PBEsol predicts that the band of the symmetric N-C stretch of CH3 bonded to N (one mode per cell) at the reacting site before the step NMe2* → MeN=CH2* + H* (earlier: NMe2 is adsorbed alone) on clean Mo(110) surface (computational cell 1.1 nm² in area) has an average interatomic distance in the bonds that stretch of 1.464 Å. r²SCAN on HSE06 geometries predicts that the complex formed by a fluorine dopant on an oxygen site and a nitrogen dopant on an oxygen site (F_O–N_O) in zircon (ZrSiO4) (-1 charge state, S = 1/2, symmetry close to Cs) (remark: this charge is never the stable one) has a spin population summed over all F atoms of 0.04 electrons, a spin population summed over all N atoms of 0.00 electrons, a spin population summed over all O atoms of 0.17 electrons, a spin population summed over all Si atoms of 0.02 electrons and a spin population summed over all Zr atoms of 0.78 electrons. r²SCAN+rVV10 predicts that the reaction P-O + HCl → P-Cl + H-O of one molecule with one P-O bond in BPSG (Si28B6P4O75 model, Si:B:P = 14:3:2) (at one 1.58 Å bond picked for a low product, with the attacked P bonded to 4 O, and the leaving O to 1 P and 1 Si at an angle of 122° to the bond, in the product) (remark: the glass is a bond-switching model; other bonds change too; the molecule splits at another bond first) has a separation between the P under attack and the departing O of 3.23 Å, a distance from the molecule-derived Cl to the attacked P site of 1.96 Å, a distance between the Cl of the molecule and the transferred H of 3.97 Å and a distance d(O–H) between the leaving and transferred atoms of 0.98 Å. HSE06 ΔSCF on r²SCAN+rVV10 geometries predicts that an O atom (bonded to C, and to Zr of the surface; O-C 1.27 Å, O-surface Zr 2.20 Å) of intact adsorbed W(CO)6 on bare monoclinic ZrO2(-111) (coverage 0.75 per nm²) (remark: its lab check passed, but had no case like this) has a BE(O 1s) relative to E_vac of the surface prior to adsorption (single-line experimental calibration) of 536.21 eV and a ΔBE(O 1s) vs. the substrate peak of 1.03 eV. rev-vdW-DF2//r²SCAN+rVV10 predicts that the ligand transfer F* + AlH(CH3)2 → H* + AlF(CH3)2, which hands H to a top Li atom (originally bonded to 5 F) on LiF(100) (1.18 nm² cell) (remark: not checked against measurements; the ligand ends on another atom) has an energy of the separated products relative to the separated reactants of 0.67 eV. r2SCAN predicts that a gallium dopant on a magnesium site (Ga_Mg) in cubic magnesium zinc selenide (MgZn3Se4) (P-43m) (alloy with ordered site occupancies) has a net atomic charge of Ga from Bader analysis, defect charge state +1 of 1.11 e. LAK on r²SCAN geometries predicts that an O atom (bonded to 4 In at 2.15 to 2.32 Å) in amorphous In-Zn oxide (In:Zn = 5:1) (defect-free, quenched sample 6) (remark: such values missed their lab check; a learned potential made the glass) has a nuclear quadrupole coupling constant C_Q of ¹⁷O of 1.77 MHz. HSE06 gives substitutional F on the O site in amorphous Ga-Zn-O (Ga:Zn = 2:1) (for EF at the conduction band minimum and ½F2 and ½O2 reservoirs, at the oxygen site formerly bound to gallium at 1.83 and 1.84 Å and zinc at 2.02 Å) (remark: a learned potential made the glass; not checked against measurements; one site in one model) a ΔEf (charge +1) of -0.10 eV and a ΔEf (charge -1) of 1.01 eV. r²SCAN+rVV10//rev-vdW-DF2 gives the splitting of surface-bound AlI3 into surface-bound AlI2 and I on the Al/Rh-terminated (110) face of RhAl already carrying 11.9 adsorbed fluorine atoms per square nanometer (slab area 1.01 × 10⁻¹⁴ cm² per cell) (remark: the same calculation in rev-vdW-DF2 missed its lab check on clean surfaces' barriers; the layer has a lower arrangement that the search missed; the saddle has no imaginary mode on a rigid slab; the surface itself rearranges; counts from the reactant's rearranged layer; may include a further rebuilding of the surface; any barrier to entering the layer is left out) an Ea,app (from the gas-phase reactant) of -3.06 eV. RPBE ΔSCF on r²SCAN+rVV10 geometries predicts that a B atom (bonded to 3 Cl, and to 3 Co of the surface) of intact adsorbed BCl3 on clean Co(0001) surface (surface concentration Γ = 1.19 nm⁻²) (remark: its lab check passed, but had no case like this; at best metastable, as a reacted form is lower) has a BE(B 1s) relative to the Fermi edge with single-line experimental calibration of 191.81 eV. rev-vdW-DF2 gives a 4-layer GaSe stack in AbbA BccB CaaC AccA stacking order (atomic planes listed from the bottom, A/B/C for anions and a/b/c for cations) (remark: not checked against measurements) a valence-band maximum (VBM) vs. vacuum above the slab of -5.448 eV and an E_CBM w.r.t. the vacuum above the top surface of -4.421 eV. r2SCAN gives a lithium dopant on an indium site (Li_In) in indium nitride (InN) a dNN(Li–N) at q = +2 of 1.89 Å and a Δr(Li) from the lattice site, q = +2 of 1.01 Å.